Computed values

The Mg$_{\mathrm{Al}}$–Si$_{\mathrm{Al}}$ complex in sapphire (aluminum(III) oxide) (charge +1, spin 1/2, about C1 symmetry, nucleus: Al with 6 O at 1.83 to 2.05 Å, 2.05 Å from the atom with the most spin) was studied in HSE06 (remark: the isotropic part lacks core polarization), where its isotropic component of the aluminum-27 hyperfine interaction equals -9.24 MHz and its ²⁷Al anisotropic hyperfine constant b (A∥ = a + 2b) equals 0.85 MHz. The Tc$_{\mathrm{Al}}$ defect in wurtzite aluminium nitride (space group P6$_{3}$mc, No. 186) (charge +2, spin 1, about C3v symmetry, nucleus: Al with 4 N at 1.86 to 1.96 Å, 3.18 Å from the atom with the most spin, mean of 6 alike) was studied in HSE06 (remark: the isotropic part lacks core polarization), where its isotropic component of the aluminum-27 hyperfine interaction equals 8.43 MHz and its ²⁷Al anisotropic hyperfine constant b (A∥ = a + 2b) equals 1.25 MHz.